Calculated properties

DD-PBE0 on HSE06 geometries predicts that the Si–Ti complex (SiC–TiSi) in 4H-SiC (4H polytype, charge -1, spin 1/2, on the quasi-cubic site of C and the quasi-cubic site of Si, about Cs symmetry, nucleus: Ti with 4 C at 1.98 to 2.36 Å and 3 Si at 2.35 to 2.64 Å, part of the defect and with the most spin) (remark: transition-metal guests' couplings missed their lab check; the orbital term is left out, and may be large) has an axial ⁴⁷Ti hyperfine coupling b (A∥ = a + 2b) of 8.67 MHz.